First-principles data

Within PET-MAD-S 1.6 (machine-learned potential), Ca4ZnTe5 (space group R-3m) is found to have a heat of formation of -1.56 eV per atom.

Zr2MoSi2 (zirconium molybdenum silicide) (space group P4/mbm) (+3.6% shear strain between [110] and [001]) was studied in DFT-r2SCAN, where its DOS near EF (about ±0.2 eV) equals 0.341 states/eV per atom, its strain energy equals 9.593 meV/atom and its τ equals 4.966 GPa.

Within WC, Mg2CdZn2S5 (magnesium cadmium zinc sulfide) (space group I-4m2) is found to have a me* of 0.20 m_e.

Within PBEsol+DMFT, InCrO2 (indium chromium oxide) (space group C2/m) (-1.5% biaxial strain in the (010) plane) is found to have a max. long-lived d moment (PM state) of 2.917 μ_B and a largest instantaneous d-electron local moment of 3.060 μ_B.

CrIr3 intermetallic (space group Pm-3m) was studied in PBEsol+DMFT, where its max. long-lived d moment (PM state) equals 0.961 μ_B, its largest instantaneous d-electron local moment equals 2.245 μ_B and its ratio of the quasiparticle effective mass to the band mass equals 1.671.

Within EAM (force field), Ni3Ag2Cu2 intermetallic (space group I4mm) (remark: without LO-TO splitting) is found to have a highest phonon wavenumber at q = 0 (without LO–TO splitting) of 255 cm^-1.

Within DFT (LDA), O (space group P4_2/mnm) (at 6 GPa) is found to have a magnetic moment per atom of 0.93 μB/atom.

Cd2 Se1 Sn3 Te4 (space group R3m) was studied in DFT-PBEsol, where its volume per atom equals 28.4 Å^3/atom.